Computed values

monoclinic ordered In0.6Al0.4P0.4As0.6 (Cm, no. 8)
functional: r2SCAN
m_e*: 0.09 m_0

tetragonal RbGaF4 (100) (I-4m2, no. 119), d_slab = 7.4 Å
functional: HSE06@PBE
theoretical minimum direct energy gap: 7.470 eV